Li4GeCO6 in C2, at 16 GPa by r²SCAN => theoretical smallest direct gap 5.508 eV
CuTe2I in P21/c by HSEsol => theoretical smallest direct gap 1.454 eV [expt.: optical gap = 1.2 eV (single crystal, 298 K, spectral reflectance)]